crystal & space group & system & theory & remark & log10 of the vacancies per host atom needed to trap half of the Ar (100 °C) & log10 of the vacancies per host atom needed to trap half of the Ar (400 °C) & log10 of the vacancies per host atom needed to trap half of the Ar (800 °C) \\
\hline
Al3 Sc1 & Pm-3m & one Ar atom captured by the Al monovacancy & r²SCAN+rVV10 on rescaled r²SCAN geometries & not checked against measurements; the small cell strains the interstitial, raising its energy & -51.1 & -28.2 & -17.6 \\